DFT results

Ra7SrO8 (space group P4/mmm) by r2SCAN+rVV10 -> magnetization M 0.00 Bohr magnetons per atom
TlF (space group I-43m) by PBE -> magnetization M 0.00 Bohr magnetons per atom
Ca2La2Sn3 (space group I213) by r2SCAN -> magnetization M 0.00 Bohr magnetons per atom
CsCdAs (space group P4/nmm) by PBE -> magnetization M 0.00 Bohr magnetons per atom
CuGaBr4 (space group P-42c) by PBE -> magnetization M 0.00 Bohr magnetons per atom
CaTiF5 (space group C2/c) by r2SCAN+U (remark: the magnetic order is undecided) -> magnetization M 0.14 Bohr magnetons per atom
CaMn2O4 (space group Cmcm) by r2SCAN+rVV10 -> magnetization M 0.00 Bohr magnetons per atom
CuFeF5 (space group P-1) by PBE -> magnetization M 0.00 Bohr magnetons per atom